{"formula": "ordered Mg₀.₅Zn₀.₅O", "sg": "P3m1, no. 156", "case": "ordered, space group P3m1, 33% unlike pairs", "xc": "AM05+U", "remark": "doubtful: it includes the strain energy of another functional's geometry", "energy difference ΔE with respect to the P3m1 arrangement having 17% dissimilar-atom pairs [meV per atom]": -2.361}
{"formula": "ordered Ga₀.₅Al₀.₅N", "sg": "P3m1, no. 156", "case": "ordered, space group P3m1, 33% unlike pairs", "xc": "DFT-LDA", "remark": "doubtful: it includes the strain energy of another functional's geometry", "energy difference ΔE with respect to the P3m1 arrangement having 17% dissimilar-atom pairs [meV per atom]": 0.890}